Computed values

According to HISS, N on Si's site near the interface of SiO2 on Si(001) (model 3) (a-SiO$_{2}$ side of interface 1, d = 0.8 Å) (remark: one site in one model; includes a wider rearrangement of the stack; its rebonding leaves an atom further out short of a bond; the same calculation in HSE06 missed its lab check) has a (+1/0) charge transition level above the Si VBM of 0.51 eV and a (0/-1) charge transition level above the Si VBM of 1.25 eV. According to DFT (r2SCAN), substitutional Pt on the Si site near the Si(001) surface covered with Si$_{4}$O$_{5}$N$_{2}$ (in the silicon, 3.4 Å away from interface 1) (remark: one site in one model; one charge is only metastable) has a (+2/+1) charge transition level above the Si VBM of -0.24 eV, a (+1/0) charge transition level above the Si VBM of -0.06 eV and a (-1/-2) charge transition level above the Si VBM of 1.04 eV.